Computed values

barium calcium magnesium arsenide BaCaMgAs2 (space group Cmc21); r²SCAN+rVV10; electrons per atom (filled shells, Ba 5p) 6.0; band centre from the valence band top (filled shells, Ba 5p) -13.37 eV; electrons per atom (filled shells, As 4s) 1.8; band centre from the valence band top (filled shells, As 4s) -9.73 eV; electrons per atom (filled shells, As 4p) 5.0; band centre from the valence band top (filled shells, As 4p) -1.64 eV
Na-Ga-Pb compound Na5GaPb2 (space group P21/m); DFT-r2SCAN; electrons per atom (filled shells, Pb 6p) 3.5; band centre from the valence band top (filled shells, Pb 6p) -1.34 eV
In4B6O15 (space group R3); DFT-r2SCAN; electrons per atom (filled shells, In 5s) 0.5; band centre from the valence band top (filled shells, In 5s) -5.48 eV; electrons per atom (filled shells, In 5p) 0.7; band centre from the valence band top (filled shells, In 5p) -4.05 eV; electrons per atom (filled shells, B 2p) 1.0; band centre from the valence band top (filled shells, B 2p) -4.47 eV
SrBaSiSe4 (space group P21/m); r²SCAN+rVV10; electrons per atom (filled shells, Ba 5p) 6.0; band centre from the valence band top (filled shells, Ba 5p) -12.15 eV; electrons per atom (filled shells, Si 3p) 2.3; electrons per atom (filled shells, Se 4p) 5.0; band centre from the valence band top (filled shells, Se 4p) -1.81 eV
Sc-Co-Ga compound Sc8CoGa3 (space group P63mc); DFT-r2SCAN; electrons per atom (filled shells, Sc 3d) 1.8; band centre from the Fermi level (filled shells, Sc 3d) -1.39 eV; electrons per atom (filled shells, Co 3d) 7.9; band centre from the Fermi level (filled shells, Co 3d) -1.69 eV; electrons per atom (filled shells, Ga 4s) 1.3; band centre from the Fermi level (filled shells, Ga 4s) -6.47 eV
yttrium iridium boride Y2IrB10 (space group Pbam); DFT-r2SCAN; electrons per atom (filled shells, Y 4d) 1.7; band centre from the Fermi level (filled shells, Y 4d) -4.32 eV; electrons per atom (filled shells, Ir 5d) 7.7; band centre from the Fermi level (filled shells, Ir 5d) -4.00 eV; electrons per atom (filled shells, B 2p) 2.5; band centre from the Fermi level (filled shells, B 2p) -5.44 eV
La3Pt8Ag (space group R3m); DFT-r2SCAN; electrons per atom (filled shells, Ag 4d) 9.8; band centre from the Fermi level (filled shells, Ag 4d) -4.44 eV
Ti-Cu-Zn compound Ti5CuZn4 (space group Pmma); DFT-r2SCAN; electrons per atom (filled shells, Ti 3d) 3.1; band centre from the Fermi level (filled shells, Ti 3d) -1.54 eV; electrons per atom (filled shells, Cu 3d) 9.6; band centre from the Fermi level (filled shells, Cu 3d) -3.36 eV; electrons per atom (filled shells, Zn 3d) 9.9; band centre from the Fermi level (filled shells, Zn 3d) -7.38 eV
Rb2Lu2Te6O16 (space group P-1); DFT-r2SCAN; electrons per atom (filled shells, Te 5s) 1.3; band centre from the valence band top (filled shells, Te 5s) -7.88 eV; electrons per atom (filled shells, Te 5p) 1.9; band centre from the valence band top (filled shells, Te 5p) -3.97 eV; electrons per atom (filled shells, O 2p) 5.0; band centre from the valence band top (filled shells, O 2p) -2.32 eV
SrThBr6 (space group Pmma); r²SCAN+rVV10; electrons per atom (filled shells, Th 6d) 2.1; electrons per atom (filled shells, Th 5f) 0.6; band centre from the valence band top (filled shells, Th 5f) -1.79 eV; electrons per atom (filled shells, Br 4p) 5.4; band centre from the valence band top (filled shells, Br 4p) -1.83 eV
GaCu2GdSr2O7 (space group Ima2); r²SCAN+U; electrons per atom (filled shells, Gd 5d) 1.2; band centre from the valence band top (filled shells, Gd 5d) -3.33 eV; electrons per atom (filled shells, Gd 4f) 7.1; band centre from the valence band top (filled shells, Gd 4f) -2.98 eV; electrons per atom (filled shells, Cu 3d) 9.2; band centre from the valence band top (filled shells, Cu 3d) -3.74 eV
palladium tin boride Pd4SnB (space group Cmc21); DFT-r2SCAN; electrons per atom (filled shells, B 2p) 2.3; band centre from the Fermi level (filled shells, B 2p) -5.01 eV